DFT results

Si0.5Ge0.5(100)-(2×1):H (one H per dimer atom), etch step (*Si)2Si(OH)2 + H2O(g) + H2O(g) → (*Si)Si(OH)3 + *SiH + H2O(g) (H2O breaking the Si-Si back bond, with a second H2O as the proton's relay; once the site has reacted with 1 H2O), Si site with initial bond lengths Si–O 1.64 and 1.65 Å, Si–Si 2.36 and 2.36 Å, cleavage of the 2.36 Å bond, 1.22 nm² surface cell; r²SCAN+rVV10 (remark: one random arrangement of the alloy; so low a frequency is only rough); lower limit on the imaginary-mode frequency νi at the saddle point 111 cm-1